First-principles data

leningradite V2Cu3PbO8Cl2; r2SCAN; electron effective mass along c: 2.0 mₑ; b-axis electron effective mass: 26 mₑ; me*[100]: 35 mₑ
RbTaWO6 (space group Imma); r2SCAN; me*[100]: 0.87 mₑ; electron effective mass along c: 3.3 mₑ; b-axis electron effective mass: 5.2 mₑ
trigonal LuLaCs2S4 (space group P-3m1, no. 164); r2SCAN+rVV10; in-plane (ab) electron effective mass: 0.56 mₑ; electron effective mass along c: 0.79 mₑ
monoclinic NpHgGe2O8 (space group C2/m, no. 12); r2SCAN; b-axis electron effective mass: 6.6 mₑ; me*[100]: 10 mₑ
orthorhombic PdAg2Br4 (space group Cmce, no. 64); r2SCAN+rVV10; b-axis electron effective mass: 1.8 mₑ; electron effective mass along c: 1.9 mₑ; me*[100]: 2.4 mₑ
Cs3HoTm2Se6 (space group C2/m); r2SCAN+rVV10; b-axis electron effective mass: 0.41 mₑ; me*[100]: 0.41 mₑ; electron effective mass perpendicular to the ab plane: 0.54 mₑ
monoclinic InTlRb2O4 (space group P2/m, no. 10); r2SCAN; me*[100]: 0.29 mₑ; b-axis electron effective mass: 0.30 mₑ; electron effective mass perpendicular to the ab plane: 0.38 mₑ
monoclinic C8H6Cl2Cu2N4 (space group P2_1/c, no. 14); r2SCAN+rVV10; electron effective mass at 18° from the c axis: 1.9 mₑ; me* (18° from a*): 4.4 mₑ; b-axis electron effective mass: 12 mₑ
trigonal ordered K1.5Li0.5ZnF4 (space group P-3m1, no. 164); r2SCAN; in-plane (ab) electron effective mass: 0.66 mₑ; electron effective mass along c: 0.72 mₑ
hexagonal GaScO3 (space group P6_3cm, no. 185); r2SCAN; in-plane (ab) electron effective mass: 0.43 mₑ; electron effective mass along c: 0.51 mₑ
monoclinic BeKRbBr4 (space group P2_1/m, no. 11); r2SCAN+rVV10; electron effective mass at 17° from the c axis: 0.35 mₑ; me* (17° from a*): 0.36 mₑ; b-axis electron effective mass: 0.37 mₑ
triclinic C8H7O9Tb (space group P-1, no. 2); r2SCAN+rVV10; electron mass 3° off the [1−11] direction: 2.1 mₑ; electron mass 19° off the [11−1] direction: 3.6 mₑ; electron mass 15° off the [011] direction: 26 mₑ
Fr2CrF5 (space group P4/mmm); r2SCAN+U; in-plane (ab) electron effective mass: 46 mₑ; electron effective mass along c: 0.59 mₑ
orthorhombic ordered AgBiSe0.5S1.5 (space group Imm2, no. 44); r2SCAN; b-axis electron effective mass: 0.061 mₑ; me*[100]: 0.42 mₑ; electron effective mass along c: 1.4 mₑ
tetragonal InAgCaF6 (space group P4_2nm, no. 102); r2SCAN; in-plane (ab) electron effective mass: 0.57 mₑ; electron effective mass along c: 0.55 mₑ
Gd2S3-type Sc2O3; r2SCAN; electron effective mass along c: 0.82 mₑ; me*[100]: 0.87 mₑ; b-axis electron effective mass: 0.94 mₑ
orthorhombic AuNa2KS2 (space group Pnnm, no. 58); r2SCAN+rVV10; b-axis electron effective mass: 0.58 mₑ; electron effective mass along c: 0.65 mₑ; me*[100]: 1.0 mₑ
orthorhombic CoMgGeO4 (space group Imma, no. 74); r2SCAN+U; me*[100]: 0.33 mₑ; electron effective mass along c: 0.39 mₑ; b-axis electron effective mass: 0.41 mₑ
trigonal PdFe2Br6Cl2 (space group P-3, no. 147); r2SCAN+U+rVV10; in-plane (ab) electron effective mass: 2.4 mₑ; electron effective mass along c: 2.5 mₑ
triclinic C11H15ClN2O3S (space group P-1, no. 2); r2SCAN+rVV10; conduction-band effective mass at 16° to the b direction: 2.2 mₑ; me* (16° from a*): 11 mₑ; effective electron mass at 2° to the ab-plane normal: 35 mₑ
monoclinic VPaRbO5 (space group C2/c, no. 15); r2SCAN; b-axis electron effective mass: 2.5 mₑ; me* (13° from a*): 2.9 mₑ; electron effective mass at 13° from the c axis: 7.3 mₑ
monoclinic Ti3Bi4O12 (space group C2/m, no. 12); r2SCAN; b-axis electron effective mass: 0.45 mₑ; me*[100]: 0.48 mₑ
rhombohedral ReBaLi3N3 (space group R-3, no. 148); r2SCAN; in-plane (ab) electron effective mass: 0.70 mₑ; electron effective mass along c: 2.3 mₑ
PaSbH2 (space group R-3m); r2SCAN; in-plane (ab) electron effective mass: 1.3 mₑ; electron effective mass along c: 12 mₑ